DFT results

rev-vdW-DF2//r²SCAN+rVV10 predicts that the reaction SiH2Cl2 → SiH2Cl* + Cl* on unpassivated, adsorbate-free p(2x2) Si$_{0.5}$Ge$_{0.5}$(100) with buckled surface dimers (A = 1.22 nm² per cell) (remark: r2SCAN+rVV10 missed its lab check on barriers; a lower path may exist; a lower, reacted state exists; one random arrangement of the alloy) has a barrier height measured from the adsorbed state of 0.20 eV.
r²SCAN+rVV10 predicts that the etch step (*Si)(*SiH)2SiH + H2O(g) → (*Si)(*SiH)2Si(OH) + H2(g) (H2O replacing H) on H-Si(110) surface with each top Si atom singly terminated (simulation cell of 1.25 nm²) (remark: this method missed its lab check on barriers) has a barrier height ΔE‡ above the adsorbed pre-reaction complex of 1.50 eV, a ΔE$_{TS}$ vs. isolated reactants of 1.37 eV, a ΔE‡_rev (adsorbed products → TS) of 2.03 eV and an overall activation energy (maximum energy rise from any state to any later state, desorption included) of 1.50 eV.
optB88-vdW//r²SCAN+rVV10 gives the reaction [CHO2]* + MoCl5 → Cl* + [CHO2]MoCl4* at a full inhibitor layer of HCOOH (bound by HCOOH → CHO2* + ½ H2; 5.6 per nm²) on bare TiN(100) (1.78 nm² cell) (remark: not checked against measurements; from a constrained structure, not a true saddle; the adsorbed precursor is ionized, so this holds only at about one per cell) a barrier height measured from the adsorbed state of 1.10 eV.
ωB97M-V//r²SCAN+rVV10 gives the reaction O-H* + MoOF4 → O-MoF4(OH)* on amorphous SiO$_{2}$ film surface with an areal OH density of 4.1/nm² (A = 1.45 nm² per cell) (remark: r2SCAN+rVV10 missed its lab check on barriers; one patch of a glass that a learned potential made; the slab has a lower form) a barrier height measured from the adsorbed state of 0.99 eV and a saddle-point energy relative to the isolated reactants of -0.03 eV.
r²SCAN+rVV10 gives the reaction O-H* + AlMe2Cl → O-AlMeCl* + CH4 (first ligand exchange) on monoclinic HfO$_{2}$(001) ALD starting surface with 7.6 bridging hydroxyls (OH) per nm² (A = 1.06 nm² per surface cell) (remark: this method missed its lab check on barriers) a ΔE‡ (from the adsorbed state) of 0.42 eV, an energy of the transition state above the separated reactants of -1.86 eV and a ΔE‡_rev (adsorbed products) of 2.32 eV.
ωB97M-V//r²SCAN+rVV10 predicts that the reaction Ru(PhEt)(Et-chd·H)* + H2 → Ru(Et-chd·H)(H2)* + PhEt (with further changes of bonds) on amorphous Al2O3 with 7.2 OH per nm², carrying the product of O-H* + Ru(PhEt)(Et-chd) → O-Ru(PhEt)(Et-chd·H)* (1.11 nm² cell) (remark: not checked against measurements; a higher saddle may lie on the way; a lower path may exist; one patch of a glass that a learned potential made; the slab has a lower form) has a barrier height measured from the adsorbed state of 0.47 eV and a saddle-point energy relative to the isolated reactants of 0.34 eV.
r²SCAN+rVV10 predicts that the reaction SiCl2(g) → SiCl2* (addition to dangling bonds; the Si atom bridges the two sites) at the two atoms of one dimer (bare Ge and bare Ge) on otherwise H-saturated Ge(001)(2×1) (A = 2.56 nm² per surface cell) (remark: this method missed its lab check on barriers; no saddle was found; the barrier from the intact adsorbed state is unknown) has an energy barrier measured from the start of the path of 0.00 eV.
r²SCAN+rVV10 gives the etch step *CuF + *F → CuF2(g) (the Cu is an adatom, and takes F from the terrace) on Cu(111) with 4.6 F per nm² on its terrace (0.88 nm² cell) (remark: not checked against measurements) an energy barrier from the start of the reaction path of 0.25 eV and a barrier for the reverse step, starting from the adsorbed products of 0.64 eV.
optB88-vdW//r²SCAN+rVV10 gives the reaction O-H* + hexyne → O-(hexyne·H)* (hexyne = 3-hexyne) on OH/NH-covered β-Si$_{3}$N$_{4}$(0001), with 6.0 OH nm⁻² and 6.0 NH nm⁻² (A = 1.50 nm² per cell) (remark: r2SCAN+rVV10 missed its lab check on barriers; the slab has a lower form) a barrier height measured from the adsorbed state of 1.73 eV and a saddle-point energy relative to the isolated reactants of 0.98 eV.
rev-vdW-DF2//r²SCAN+rVV10 gives the etch step *ZrF4 + HF(g) → *ZrF4-F + H (on 1 O) (HF splitting its H-F bond) on fluorinated monoclinic ZrO2(-111), with 18.0 F per nm² (at a site with one Zr that starts bonded to O at 1.97, O at 1.99, O at 2.24, F at 2.02, F at 2.07, F at 2.16 and F at 2.36 Å, 1.33 nm² cell) (remark: not checked against measurements; the surface is metastable, as it has a lower form) a barrier height ΔE‡ above the adsorbed pre-reaction complex of 1.17 eV and a ΔE$_{TS}$ vs. isolated reactants of 0.55 eV.
rev-vdW-DF2//r²SCAN+rVV10 gives the reaction Mo(PhEt)2 → Mo(PhEt)* + PhEt* (Mo(PhEt)2 = bis(ethylbenzene)molybdenum) at a full inhibitor layer of 3-hexyne (bound by hexyne → C6H9* + ½ H2; 3.3 per nm²) on bare Mo(110) (1.54 nm² cell) (remark: not checked against measurements; a surface atom is drawn up, over an unknown barrier; from a constrained structure, not a true saddle; its electronic state is in doubt; the inhibitors move aside, over an unknown barrier) a barrier height measured from the adsorbed state of 8.84 eV.